First-principles data

Task: estimate the harmonic transition-state theory on optB88-vdW//rev-vdW-DF2 result for the reaction CH3C(C)C(CH)(CH3)O* + O* → CH3C(C)C(C)(CH3)O* + OH* on Ru(0001) (remark: the same calculation in rev-vdW-DF2 missed its lab check on barriers).
Answer: log10 of the forward rate constant in s⁻¹ at 200 °C, per site at unit coverages -1.9, log10 of the forward rate constant in s⁻¹ at 300 °C, per site at unit coverages 0.8, log10 of the forward rate constant in s⁻¹ at 400 °C, per site at unit coverages 2.7 and log10(k_rev/s⁻¹) at 300 °C, per site at unit coverages 3.5

Q: What does harmonic transition-state theory on r²SCAN+rVV10//rev-vdW-DF2 give for the C2H5* + O* → C2H4* + OH* step on the (321) surface of Mo (remark: the same calculation in rev-vdW-DF2 missed its lab check on barriers)?
A: The log10 of the forward rate constant in s⁻¹ at 200 °C, per site at unit coverages is -2.0, the log10 of the forward rate constant in s⁻¹ at 300 °C, per site at unit coverages is 0.6, the log10 of the forward rate constant in s⁻¹ at 400 °C, per site at unit coverages is 2.4 and the log10(k_rev/s⁻¹) at 300 °C, per site at unit coverages is 3.8.